Calculated properties

When Zr<sub>2</sub>Nb<sub>2</sub>Pd (I4/mmm, tetragonal) is calculated with r2SCAN meta-GGA, the width of the hyperbolic region is 0.00 eV and the mean ε2 over 800–2500 nm (interband only, no Drude term) is 51. When Au<sub>3</sub>Ge<sub>2</sub> (Cmcm, orthorhombic) is calculated with r2SCAN meta-GGA, the width of the hyperbolic region is 0.00 eV and the mean ε2 over 800–2500 nm (interband only, no Drude term) is 61. When Cu<sub>2</sub>PtSi (Immm, orthorhombic) is calculated with r2SCAN meta-GGA, the width of the hyperbolic region is 0.00 eV and the mean ε2 over 800–2500 nm (interband only, no Drude term) is 19. When Ba<sub>2</sub>MgPt<sub>2</sub> (Immm, orthorhombic) is calculated with r2SCAN meta-GGA, the width of the hyperbolic region is 0.00 eV and the mean ε2 over 800–2500 nm (interband only, no Drude term) is 21.